Computed values

BaSrCd2Bi2H2 (space group P21/m, no. 11), (2,2) superlattice
functional: DFT (r2SCAN)
heat of formation: -0.60 eV/atom